Calculated properties

amorphous InGaZnO4 generated with a cooling rate of 3 K/ps, In atom (bonded to 5 O; 2.65 Å from the defect) at interstitial H (charge -1; as a hydroxyl; nearest metals Zn at 2.4 Å, Ga at 2.5 Å, In at 2.6 Å, In at 2.7 Å and Zn at 3.0 Å) by DFT-r2SCAN (remark: such values missed their lab check, which had only other elements; a learned potential made the glass; it may ionize in a larger cell; metals trap two of the electrons, and in HSE06 such forms are almost never as stable as charge +1; includes a lasting rearrangement of the glass; the sign means little, as η is near 1) => ¹¹⁵In NMR quadrupolar coupling parameter C_Q -209 MHz, electric-field-gradient (EFG) asymmetry η 0.97